Simulation summary

Formula & Symmetry & Case & Method & Remark & Result \\
\hline
(010) AgBi$_2$S$_3$Cl surface & No. 11 & d$_{slab}$ = 9.9 Å & PBEsol & - & mean nearest-neighbour (NN) spacing 2.551 Å; z$_{max}$ − z$_{min}$ of the slab's atomic positions 8.874 Å; shortest interatomic distance 2.378 Å \\
Pt$_3$AuZn$_4$ & No. 123 & - & PBEsol & - & lowest zone-center optical phonon frequency (negative if imaginary) 44.46 cm⁻¹ \\
(100) Sr$_2$AlO$_4$ surface & No. 139 & d$_{slab}$ = 9.4 Å & SG4 & - & workfunction 4.69 eV \\
(10-10) BaLa$_2$Se$_3$ surface & No. 164 & d$_{slab}$ = 15.0 Å & AM05 & doubtful: it includes the strain energy of another functional's geometry & surface formation energy 1.16 J/m^2 \\
Au8Ge & I4/mmm & neutral Ge-on-Au antisite (next to 11 Au and 1 Ge), 27-atom cell, Ge-rich & HSE06 & doubtful: it includes the strain energy of another functional's geometry & E$_{form}$ 0.42 eV \\
Ba$_2$CdS$_3$ & No. 62 & - & HSE06 & - & calculated largest energy gap near the Fermi level 3.186 eV; calculated HOMO-LUMO gap 3.186 eV \\
Sc$_2$RuNi & No. 225 & point defect Zr$_{Sc}$, substituted fraction x = 1/16 & r²SCAN & - & lattice parameter along the a axis 6.346 Å; average distance from the impurity site to the 8 nearest atoms 2.733 Å; atomic volume change ΔΩ/Ω$_0$ 0.446 % \\
gold (Au) & - & point defect Sc$_{Au}$, substituted fraction x = 1/27 & HSE06 & - & energy of substitution -2.26 eV \\
SiGe & No. 91 & point defect P$_{Si}$, substituted fraction x = 1/32 & r²SCAN & - & lattice parameter along the a axis 5.542 Å; c lattice constant 5.544 Å; average distance from the impurity site to the 4 nearest atoms 2.381 Å; atomic volume change ΔΩ/Ω$_0$ -0.319 % \\
AuCu$_2$Zn & No. 139 & point defect Ga$_{Au}$, substituted fraction x = 1/8 & r2SCAN+D3(BJ)-ATM & - & energy of substitution 0.10 eV \\
TiRu$_2$Ni$_3$Al$_4$ & No. 99 & - & HSE12s & - & calculated band gap 0.00 eV \\
Zr$_8$Ga$_4$CN$_3$ & No. 164 & point defect V$_{Zr}^{×}$ (site 4 of 4), 48-site supercell & HSE06 & - & average DOS within approximately ±0.4 eV of the Fermi level 0.289 states/eV per atom \\